{"formula": "C4H10N4O2", "sg": "P21/c", "case": "+5.4% shear strain between [010] and [001]", "xc": "r2SCAN+D3(BJ)", "remark": "doubtful", "hole conductivity effective mass (directional harmonic mean) [m_e]": 6.047}
{"formula": "21R-SiC", "sg": "R3m", "xc": "DFT (r2SCAN)", "a-axis lattice constant [angstrom]": 3.078, "lattice parameter c [angstrom]": 52.85, "mass density [g/cm³]": 3.224, "avg. NN distance r_NN [angstrom]": 1.885, "shortest C–X distance (X in the first shell) [angstrom]": 1.884, "longest C–X distance (X = first-shell neighbor) [angstrom]": 1.893, "expt.": "a = 3.08, c = 52.89 Å (21R); SiC (6H, P63mc): density 3210 kg/m³, or 3.21 g/cm³ (300 K)"}
{"formula": "AlFe3", "sg": "#225", "case": "+1.5% uniaxial strain along [110], other dimensions held", "xc": "hybrid DFT (HSE06)", "calculated band gap [eV]": 0.00, "expt.": "unstrained AlFe3 (Fm-3m): band gap 0 eV (metallic, no gap)"}
{"formula": "HgInLaS3", "sg": "#63", "xc": "DFT (PBEsol)", "B_0 [GPa]": 30}
{"formula": "SbSO", "sg": "#139", "case": "at 2 GPa", "xc": "DFT (r2SCAN)", "a-axis lattice constant [angstrom]": 3.796, "lattice parameter c [angstrom]": 14.13, "mass density [g/cm³]": 5.541, "avg. NN distance r_NN [angstrom]": 2.187, "shortest Sb–X distance (X in the first shell) [angstrom]": 2.262, "longest Sb–X distance (X = first-shell neighbor) [angstrom]": 2.262}
{"formula": "MgCu2GeSe4", "sg": "#82", "xc": "DFT-LDA", "remark": "doubtful: it includes the strain energy of another functional's geometry", "formation enthalpy [eV/atom]": -0.44}
{"formula": "Ni5PtCo", "sg": "#160", "xc": "DFT (r2SCAN)", "electronic DOS in a window of about ±0.2 eV centered on the Fermi energy [states/eV per atom]": 0.972, "spin polarisation in the vicinity of the Fermi level [%]": -71.30, "highest spin moment of any atom [μ_B]": 2.022}
{"formula": "VNi2PO7", "sg": "#8", "case": "spins 120° spiral", "xc": "DFT (PBEsol)", "calculated band gap [eV]": 0.67}